Simulation summary

r2SCAN shifted to the HSE06 gap predicts that Ba2TbNbO6 (#87) has a refractive index at 589 nm (across c) of 2.10 and a refractive index at 589 nm (along c) of 2.11.